Computed values

cubic SrZrO3 (Pm-3m), at 2.5 GPa | LAK | calculated smallest direct gap: 4.375 eV